First-principles data

- KHgBO3 (P21/m): DFT (r2SCAN) cell volume per atom 15 Å³ per atom
- YPoCl (Pmmn): r²SCAN+rVV10 theoretical bandgap 1.0 eV